DFT results

Task: estimate the HSEsol result for CsTlHfF₆ [P312].
Answer: calculated VBM–CBM gap 6.30 eV

Task: estimate the PBEsol result for Ba₂Ca₈ZnCd [I4/mmm].
Answer: calculated VBM–CBM gap 0.00 eV